Computed values

* OH-terminated amorphous SiO₂ (4.1 OH nm⁻²), loss peak (mostly the O-H stretch of OH bonded to Si) in the infrared difference spectrum (after less before, reacting groups only, field normal to the surface, 20 cm-1 line width) of the step O-H* + SiMe3(OMe) → O-SiMe2(OMe)* + CH4, 1.5 nm² cell: r2SCAN+rVV10 (remark: such values missed their lab check in r2SCAN+rVV10; one small patch, and a learned potential made the glass; the product may have lower forms) harmonic vibrational frequency 3849 cm^-1
* Al(C₂H₅)(C5H7O2) on the Al-terminated NiAl(100) surface, acac: acetylacetonate: rev-vdW-DF2 sum of net atomic Bader charges over the adsorbate -2.39 e, adsorption-induced work function change at a coverage of one adsorbate per 1.49 nm² -0.26 eV, harmonic ν_max of the adsorbate 3030 cm^-1